formula	symmetry	case	theory	remark	result
monoclinic hafnium(IV) oxide	P2_1/c	O self-interstitial next to Sn at the Hf position, charge +1, spin 1/2, about C1 symmetry, nucleus: O with 3 Hf at 2.07 to 2.13 Å and 1 O at 2.18 Å, 2.18 Å from the atom with the most spin	r²SCAN on HSE06 geometries	in a test radical the isotropic part was over 25% off the all-electron value	isotropic part of the ¹⁷O hyperfine tensor -42.9 MHz; axial component of the ¹⁷O hyperfine tensor, (A∥ − A_iso)/2 -36.6 MHz
α-aluminum(III) oxide	-	Ag at the Al position, charge +1, spin 1/2, about C1 symmetry, nucleus: O with 3 Al at 1.91 to 2.06 Å and 1 Ag at 2.00 Å, 2.0 Å from the atom with the most spin	HSE	-	isotropic part of the ¹⁷O hyperfine tensor -12.6 MHz; axial component of the ¹⁷O hyperfine tensor, (A∥ − A_iso)/2 -7.00 MHz; ¹⁷O NQCC -6.99 MHz; asymmetry of the EFG tensor 0.49; net spin within the atom's Voronoi cell 0.035 electrons; atomic s spin population ρs (PAW sphere) 0.002 electrons
hafnium zirconate (HfZrO4)	Pc	Co at the Hf position, polar orthorhombic phase, Hf and Zr in alternate (001) planes, charge +1, spin 1, about C1 symmetry, nucleus: O with 1 Co at 1.85 Å and 2 Zr at 2.09 to 2.21 Å, 1.85 Å from the atom with the most spin	r²SCAN on HSE06 geometries	a lower, rearranged state exists; the ground state is unsure; in a test radical the isotropic part was over 25% off the all-electron value	isotropic part of the ¹⁷O hyperfine tensor -5.74 MHz; axial component of the ¹⁷O hyperfine tensor, (A∥ − A_iso)/2 -8.01 MHz
m-zirconium(IV) oxide	-	missing O atom next to Nb at the Zr position, charge 0, spin 1/2, on the O site with 4 Zr at a mean 2.21 Å, about C1 symmetry, nucleus: O with 1 Nb at 2.04 Å and 2 Zr at 2.07 to 2.14 Å, 2.04 Å from the atom with the most spin	DD-PBE0 on HSE06 geometries	-	isotropic part of the ¹⁷O hyperfine tensor 1.88 MHz; axial component of the ¹⁷O hyperfine tensor, (A∥ − A_iso)/2 -4.78 MHz; net spin within the atom's Voronoi cell 0.046 electrons